Simulation summary

At the r2SCAN level, Hg$_{3}$Pb$_{2}$S$_{6}$Zn in P3m1, no. 156 shows an average electron effective mass of 0.20 m₀.

According to TM, Ba$_{10}$N$_{4}$S$_{3}$Se in P1, no. 1 has a m$_{h}$* (harmonic average over directions) of 3.233 m₀.

According to LDA, MoReS$_{4}$ in P$\bar{3}$m1, no. 164 (remark: doubtful: it includes the strain energy of another functional's geometry) has a ΔH$_{f}$ of -0.77 eV atom⁻¹.

According to PBEsol, AlBiMg$_{2}$O$_{6}$ in R3, no. 146 (+1.6% equibiaxial strain in (0001), other strain components zero) has an average electron effective mass of 0.36 m₀.

According to SCAN+rVV10, GeO$_{8}$SiTi$_{2}$ in I$\bar{4}$m2, no. 119 (in the unit cell of Zr$_{2}$SiGeO$_{8}$) has a theoretical energy band gap of 2.49 eV.

At the PET-MAD-S 1.6+D3(BJ) (machine-learned potential) level, C$_{3}$H$_{12}$BN in R3m, no. 160 (at a pressure of 3 GPa) shows a volume of 6.5 Å³ per atom.

At the WC level, CW in P6$_{3}$/mmc, no. 194 (remark: doubtful) shows a ⟨v$_{F}$⟩ of 3.544 10⁵ m/s.

At the HSE06 level, Zn2Ge3 in C2/m shows a D(E) averaged from about 0.2 eV below to about 0.2 eV above E$_{F}$ of 0.326 states/eV per atom.

According to LDA, C$_{4}$SiTiW$_{2}$ in P3m1, no. 156 has a D(E) averaged from about 0.2 eV below to about 0.2 eV above E$_{F}$ of 0.481 states/eV per atom.

At the PBEsol level, BrCsIRb in P4/mmm, no. 123 ([100] axis strained uniaxially by -3%) shows a strain energy per atom of 1.306 meV per atom and a tension-positive uniaxial stress of -0.259 GPa.

According to r2SCAN, Mg$_{5}$PbSSe$_{5}$ in R3, no. 146 has a theoretical minimum direct band gap of 2.616 eV.

At the SCAN level, AgHgIS in Pmma, no. 51 (+2.4% equibiaxial strain in (001), other strain components zero) (remark: doubtful) shows a m$_{h}$* (harmonic average over directions) of 1.498 m₀.

At the LDA level, Cs$_{2}$H$_{5}$In in P4/mmm, no. 123 shows a m$_{h}$* (harmonic average over directions) of 0.580 m₀, a Hill-averaged shear modulus G$_{H}$ of 14.51 GPa, a Young's modulus E in the Hill approximation of 35.13 GPa, an elastic modulus C$_{11}$ of 40.03 GPa and an elastic modulus C$_{12}$ of 0.14 GPa.

According to HSE06, Sr2VNbO6 in C2/m (spins alternating (001) planes) has a total magnetic moment per atom of 0.00 μB per atom.

According to MACE-MPA-0 (machine-learned potential), Al$_{3}$BiTe$_{2}$ in I4/mmm, no. 139 has a volume of 25.6 Å³ per atom.

According to RS-DDH, C$_{4}$H$_{10}$N$_{4}$S$_{2}$ in P$\bar{1}$, no. 2 (at a pressure of 4 GPa) has a theoretical energy band gap of 5.45 eV.

At the r2SCAN+D3(BJ) level, AlInS$_{2}$Se in Cmc2$_{1}$, no. 36 ((010) in-plane biaxial strain of -1.5%) shows a strain energy per atom of 4.491 meV per atom and a ⟨σ$_{∥}$⟩ (tension positive) of -2.064 GPa.

According to HSE06, GaU in Cmmm, no. 65 (initial space group Cmmm) (remark: doubtful) has a total magnetic moment per atom of 0.90 μB per atom.

At the PBEsol level, CuNiY in Pmma, no. 51 ((100) in-plane biaxial strain of -1%) shows a theoretical energy band gap of 0.00 eV.

At the PBEsol level, HfMn$_{2}$O$_{8}$Te in Cmmm, no. 65 shows a theoretical density of 6.806 g/cm^3, a mean nearest-neighbour (NN) spacing of 1.941 Å, a unit-cell parameter a of 6.504 Å, a lattice parameter b of 6.561 Å, a c of 6.221 Å and a Te-site bond length averaged over the 6 nearest neighbours of 2.096 Å.

At the PET-MAD-S 1.6 (machine-learned potential) level, Pd5Cu4 in I4/mmm (-2% biaxial strain in the (100) plane) shows a strain energy per atom of 7.445 meV per atom and a ⟨σ$_{∥}$⟩ (tension positive) of -4.421 GPa.

According to PBEsol, Ca$_{2}$N$_{3}$Nb in C2/c, no. 15 (remark: doubtful) has an average electron effective mass of 1.07 m₀.

At the r2SCAN level, Cs$_{2}$O$_{4}$ScY in P$\bar{3}$m1, no. 164 shows a volume of 17.4 Å³ per atom.

According to PET-OMat-S (machine-learned potential), BaP$_{10}$Si$_{7}$ in P1, no. 1 ((001) in-plane biaxial strain of -1.6%) has a strain energy per atom of 4.448 meV per atom and a ⟨σ$_{∥}$⟩ (tension positive) of -2.191 GPa.